First-principles data

the Al1 Ni2 P1 (001) surface in P2<sub>1</sub>/c (film thickness 7.8 Å) was studied in r²SCAN, where its average DOS within approximately ±0.2 eV of the Fermi level equals 0.576 states/eV per atom.
Within r²SCAN, the (100) surface of ScRhCu2 in I4/mmm (3.7 Å film) is found to have an average DOS within approximately ±0.2 eV of the Fermi level of 0.382 states/eV per atom.
A (110) film of Sr3CaZn2 (about 8 Å thick) was studied in WC, where its average DOS within approximately ±0.2 eV of the Fermi level equals 0.738 states/eV per atom.
Within r²SCAN, the Al3 Co1 Ta2 (10-10) surface in P6<sub>3</sub>/mmc (film thickness 8.8 Å) is found to have an average DOS within approximately ±0.2 eV of the Fermi level of 0.508 states/eV per atom.
the NaCl-type RuH (110) surface (film thickness 7.0 Å) was studied in r²SCAN, where its average DOS within approximately ±0.2 eV of the Fermi level equals 0.849 states/eV per atom.
TaPt5 in Cmmm was studied in HSE06, where its average DOS within approximately ±0.2 eV of the Fermi level equals 0.546 states/eV per atom.
Within r²SCAN, the Cu3Au-type TiIr<sub>3</sub> (311) surface (film thickness 5.8 Å) is found to have an average DOS within approximately ±0.2 eV of the Fermi level of 0.851 states/eV per atom.
A slab cut parallel to the (001) plane of Ba1 In2 Rh1 (thickness: approx. 8 Å) was studied in HSE06, where its average DOS within approximately ±0.2 eV of the Fermi level equals 0.370 states/eV per atom.
A slab cut parallel to the (110) plane of ordered NbW<sub>0.5</sub>Mo<sub>0.5</sub> (≈9 Å thick, Mo → Cu substitution at the outermost Mo sites) was studied in PBEsol, where its average DOS within approximately ±0.2 eV of the Fermi level equals 0.753 states/eV per atom.
Within r2SCAN+SOC, the Cu1 Ge1 P1 Se1 (11-20) surface in R3m (film thickness 13.4 Å) is found to have an average DOS within approximately ±0.2 eV of the Fermi level of 0.127 states/eV per atom.
the Al2 Cu1 Ir1 Ru2 (101) surface in P4/mmm (film thickness 8.4 Å) was studied in WC, where its average DOS within approximately ±0.2 eV of the Fermi level equals 1.018 states/eV per atom.
Within rev-vdW-DF2, a slab cut parallel to the (100) plane of La1 O1 Sn1 (ca. 10 Å thick, in the ordered crystal's own setting, outermost La sites occupied by Lu) is found to have an average DOS within approximately ±0.2 eV of the Fermi level of 0.220 states/eV per atom.
Within HSE06+D3(BJ), a 2D form of F4 Nb1 in I4/mmm (2-layer) is found to have an average DOS within approximately ±0.2 eV of the Fermi level of 0.266 states/eV per atom.
the Cu1 Ni3 (11-20) surface in R-3m (film thickness 3.7 Å) was studied in PBEsol+SOC, where its average DOS within approximately ±0.2 eV of the Fermi level equals 1.488 states/eV per atom, its maximum local spin moment equals 0.771 Bohr magnetons and its maximum absolute local orbital moment equals 0.058 Bohr magnetons.
Within r²SCAN, Ba2 O6 Re1 Sr1 in C2/m is found to have an average DOS within approximately ±0.2 eV of the Fermi level of 0.557 states/eV per atom.
Within N12, the Ag1 Sr5 Zn4 (110) surface in P4/mmm (film thickness 8.1 Å) is found to have an average DOS within approximately ±0.2 eV of the Fermi level of 0.873 states/eV per atom.
the Ge6 Mg1 Ni6 (10-11) surface in P6/mmm (film thickness 7.6 Å) was studied in LDA, where its average DOS within approximately ±0.2 eV of the Fermi level equals 0.499 states/eV per atom.
the Ga1 Pt5 Zn4 (110) surface in P4/mmm (film thickness 8.0 Å) was studied in r2SCAN+SOC (remark: doubtful), where its average DOS within approximately ±0.2 eV of the Fermi level equals 0.359 states/eV per atom.
Within r²SCAN, the Cu1 Rh3 (11-20) surface in P-6m2 (film thickness 4.0 Å) is found to have an average DOS within approximately ±0.2 eV of the Fermi level of 1.335 states/eV per atom.
Within HSEsol, the Mo2 Nb6 Ta1 (100) surface in C2/m (film thickness 14.6 Å) is found to have an average DOS within approximately ±0.2 eV of the Fermi level of 0.843 states/eV per atom.
A slab cut parallel to the (010) plane of Bi1 Mg5 Rh6 (~13 Å slab cut parallel to the {110} planes of the cubic parent structure) was studied in PBEsol, where its average DOS within approximately ±0.2 eV of the Fermi level equals 0.462 states/eV per atom.
Within HSE06, a slab cut parallel to the (10-11) plane of Au4 Ga2 In1 (ca. 11 Å thick, in the ordered crystal's own setting, outermost Ga sites occupied by Sn) is found to have an average DOS within approximately ±0.2 eV of the Fermi level of 0.312 states/eV per atom.
Within r²SCAN, the Al4 Mg2 Sr3 (010) surface in C2/m (film thickness 9.6 Å) is found to have an average DOS within approximately ±0.2 eV of the Fermi level of 0.552 states/eV per atom.
A (311) film of NiSi2 (about 15 Å thick, with Al for the outermost Si) was studied in PBEsol, where its average DOS within approximately ±0.2 eV of the Fermi level equals 0.326 states/eV per atom.
Within r²SCAN, the Cr1 Mo1 (110) surface in Pm-3m (film thickness 6.3 Å) is found to have an average DOS within approximately ±0.2 eV of the Fermi level of 1.112 states/eV per atom.
Within LDA, Al2 C2 Cr1 Nb3 in P3m1 is found to have an average DOS within approximately ±0.2 eV of the Fermi level of 0.440 states/eV per atom.
the Pt1 V1 (110) surface in P4/mmm (film thickness 5.7 Å) was studied in HSE06, where its average DOS within approximately ±0.2 eV of the Fermi level equals 0.856 states/eV per atom.
Within vdW-DF, Co2 Rh1 Sc3 in P4/mmm (remark: doubtful) is found to have an average DOS within approximately ±0.2 eV of the Fermi level of 0.409 states/eV per atom.
Within r2SCAN+SOC, the Br6 Rb2 W1 (111) surface in Fm-3m (film thickness 6.0 Å) is found to have an average DOS within approximately ±0.2 eV of the Fermi level of 1.071 states/eV per atom.
Mn2ZnC in R-3m was studied in PBEsol, where its average DOS within approximately ±0.2 eV of the Fermi level equals 0.610 states/eV per atom, its mean magnitude of the group velocity on the Fermi surface equals 2.375 10⁵ m/s, its near-E<sub>F</sub> spin polarization equals 9.27 %, its Voigt–Reuss–Hill shear modulus equals 81.83 GPa, its Young's modulus E in the Hill approximation equals 210.4 GPa and its elastic constant C<sub>11</sub> equals 281.5 GPa.
Within PBEsol, Si3 Ti2 V1 in Amm2 is found to have an average DOS within approximately ±0.2 eV of the Fermi level of 0.660 states/eV per atom.
the Pt1 Ta8 (001) surface in Fmmm (film thickness 6.8 Å) was studied in PBEsol, where its average DOS within approximately ±0.2 eV of the Fermi level equals 1.327 states/eV per atom.